DFT results

formula	functional	m_spin(La) [μ_B]	m_spin(Ru) [μ_B]
cubic Laves phase Ru2La	r2SCAN+D3	0.03	0.17